Calculated properties

With DFT-PBEsol, we obtain for W on Ge's site in rutile GeO2 (space group P42/mnm) (charge +2) a distance from W to O (the 4 nearest O) of 1.90 Å and a distance from W to O (the 5th to 6th nearest O) of 1.93 Å.